Computed values

rev-vdW-DF2//r2SCAN+rVV10 run on Re(0001) at a terrace loading of 3.8 Br/nm², etch step *ReBr + *Br → ReBr2(g) (the Re is an adatom, and takes Br from the terrace), lateral cell area of 1.05 nm² (remark: not checked against measurements; the open-shell product is less sure) finished: ΔE_r for forming the separated products = 6.36 eV, desorption energy (E_des) of the gas-phase product = 6.00 eV, energy to desorb the gaseous product from its lowest-energy adsorbed form found = 6.45 eV